TlTaF<sub>6</sub> (thallium tantalum fluoride) (Fm-3m, no. 225), (110) surface plane, 10.0-Å-thick slab
functional: DFT (PBEsol)
surface formation energy: 0.11 J/m²

PtPd<sub>2</sub>Au intermetallic (C2/m, no. 12), (11-20) surface plane, 4.2-Å-thick slab
functional: PET-OMat-S (machine-learned potential)
surface formation energy: 1.52 J/m²

BeCN<sub>2</sub>(100) surface (I-4m2, no. 119), 11.8-Å-thick slab
functional: WC
remark: doubtful: it includes the strain energy of another functional's geometry
surface formation energy: 0.48 J/m²

InGa4As2Sb3 (R3m), (11-20) surface, 8.5 Å film
functional: r²SCAN+SOC
remark: doubtful: it includes the strain energy of another functional's geometry
surface formation energy: 0.54 J/m²

CeCoGe<sub>3</sub> (cerium cobalt germanide) (I4mm, no. 107), (100) surface plane, 10.6-Å-thick slab
functional: PET-OMat-S (machine-learned potential)
surface formation energy: 0.96 J/m²

Zr<sub>3</sub>Ti<sub>2</sub>Zn intermetallic (P4/mmm, no. 123), (110) surface plane, 4.3-Å-thick slab
functional: PET-MAD-S 1.6 (machine-learned potential)
surface formation energy: 1.56 J/m²

Y<sub>2</sub>RhGa<sub>3</sub> intermetallic (P6<sub>3</sub>/mmc, no. 194), (10-10) surface plane, 9.4-Å-thick slab
functional: DFT (PBEsol)
surface formation energy: 1.22 J/m²

K<sub>3</sub>LaBr<sub>6</sub> (potassium lanthanum bromide) (R-3, no. 148), (11-20) surface plane, 12.4-Å-thick slab
functional: r2SCAN meta-GGA
surface formation energy: 0.23 J/m²